{"compound": "La atom inserted into amorphous SiOCN containing 11% H", "system": "charge +1, mean over cells", "method": "PBEsol on r2SCAN geometries", "remark": "not checked against measurements; the glass is a bond-switching model; a lower path may be missing", "activation barrier for moving 10 Å from the ground-state site [eV]": 3.65}
{"compound": "amorphous GeSe2 with one added Co atom", "system": "charge 0, mean over cells", "method": "HSE06 on r2SCAN geometries", "remark": "not checked against measurements; a learned potential made the glass; charge or spin leaves the guest in some cells; the guest binds to a flaw of the glass in some cells; an electronic state is unsure", "activation barrier for moving 10 Å from the ground-state site [eV]": 1.68}
{"compound": "amorphous Al2O3 with one added K atom", "system": "charge +1, mean over cells", "method": "r2SCAN+rVV10 on r2SCAN geometries", "remark": "not checked against measurements; a learned potential made the glass; a lower path may be missing", "activation barrier for moving 10 Å from the ground-state site [eV]": 4.10}
{"compound": "amorphous Si3N4 with one added Ru atom", "system": "charge 0, mean over cells", "method": "r2SCAN+rVV10 on r2SCAN geometries", "remark": "not checked against measurements; a learned potential made the glass; the guest binds to a flaw of the glass in some cells", "activation barrier for moving 10 Å from the ground-state site [eV]": 3.92}
{"compound": "amorphous TiO2 with one added Ru atom", "system": "charge +4, mean over cells", "method": "DD-PBE0 on r2SCAN geometries", "remark": "not checked against measurements; a learned potential made the glass; a lower path may be missing", "activation barrier for moving 10 Å from the ground-state site [eV]": 3.21}
{"compound": "amorphous SrTiO3 with one added Na atom", "system": "charge +1, mean over cells", "method": "HSE06 on r2SCAN geometries", "remark": "not checked against measurements; a learned potential made the glass", "activation barrier for moving 10 Å from the ground-state site [eV]": 1.52}
{"compound": "extra aluminum atom in porous organosilicate glass (SiCOH) with a 2:3 methyl-to-Si ratio", "system": "charge +1, mean over cells", "method": "DD-PBE0 on r2SCAN geometries", "remark": "not checked against measurements; the glass is a bond-switching model; an electronic state is unsure", "activation barrier for moving 10 Å from the ground-state site [eV]": 4.15}
{"compound": "Li atom inserted into amorphous SiOCN containing 11% H", "system": "charge +1, mean over cells", "method": "r2SCAN+rVV10 on r2SCAN geometries", "remark": "not checked against measurements; the glass is a bond-switching model", "activation barrier for moving 10 Å from the ground-state site [eV]": 0.89}
{"compound": "amorphous Al2SiO5 with one added Ru atom", "system": "charge 0, mean over cells", "method": "HSE06 on r2SCAN geometries", "remark": "not checked against measurements; a learned potential made the glass; an electronic state is unsure", "activation barrier for moving 10 Å from the ground-state site [eV]": 2.91}
{"compound": "Cu atom inserted into amorphous SiBCN containing 8% H", "system": "charge +1, mean over cells", "method": "DD-PBE0 on r2SCAN geometries", "remark": "not checked against measurements; the glass is a bond-switching model; the guest binds to a flaw of the glass in some cells; may be too low, as a lower state was found", "activation barrier for moving 10 Å from the ground-state site [eV]": 1.69}
{"compound": "extra Ca atom in ordinary-density amorphous SiO2 built by bond switching", "system": "charge +2, mean over cells", "method": "PBEsol on r2SCAN geometries", "remark": "not checked against measurements; the glass is a bond-switching model", "activation barrier for moving 10 Å from the ground-state site [eV]": 1.02}
{"compound": "amorphous TiO2 with one added Mg atom", "system": "charge +2, mean over cells", "method": "DD-PBE0 on r2SCAN geometries", "remark": "not checked against measurements; a learned potential made the glass", "activation barrier for moving 10 Å from the ground-state site [eV]": 2.33}
{"compound": "amorphous Ga2O3 with one added Mo atom", "system": "charge +4, mean over cells", "method": "PBEsol on r2SCAN geometries", "remark": "not checked against measurements; a learned potential made the glass; an electronic state is unsure; a saddle is unconfirmed; a lower path may be missing", "activation barrier for moving 10 Å from the ground-state site [eV]": 4.84}
{"compound": "interstitial Ga atom in organosilicate glass (SiCOH) with 25% CH2 bridges", "system": "charge +1, mean over cells", "method": "r2SCAN+rVV10 on r2SCAN geometries", "remark": "not checked against measurements; the glass is a bond-switching model", "activation barrier for moving 10 Å from the ground-state site [eV]": 0.70}
{"compound": "amorphous Si3N4 with one added Sn atom", "system": "charge 0, mean over cells", "method": "r2SCAN+rVV10 on r2SCAN geometries", "remark": "not checked against measurements; a learned potential made the glass; the guest binds to a flaw of the glass in some cells; may be too low, as a lower state was found; an electronic state is unsure; a lower path may be missing", "activation barrier for moving 10 Å from the ground-state site [eV]": 6.04}
{"compound": "amorphous In2O3 with one added Ru atom", "system": "charge +4, mean over cells", "method": "PBEsol on r2SCAN geometries", "remark": "not checked against measurements; a learned potential made the glass; an electronic state is unsure; charge or spin leaves the guest in some cells; a saddle is unconfirmed; a lower path may be missing", "activation barrier for moving 10 Å from the ground-state site [eV]": 4.68}